We ran SOGGA on Ga5PAs2Sb2 (space group Imm2) (remark: doubtful: the gap is so narrow that the bands may be inverted) and found that its hole mass (harmonic mean over directions) is 0.061 m_e.

When rhombohedral rubidium yttrium telluride (RbYTe₂) (space group R3m) is calculated with optB88-vdW (remark: doubtful), the hole mass (harmonic mean over directions) is 0.430 m_e.

We ran r²SCAN+D3(BJ)-ATM on tetragonal magnesium cadmium zinc oxide (Mg₂CdZnO₄) (space group P-42m) and found that its hole mass (harmonic mean over directions) is 0.883 m_e.

When rhombohedral Ra₄BiP₃H₄ (space group R3m) is calculated with r²SCAN+rVV10, the hole mass (harmonic mean over directions) is 0.284 m_e.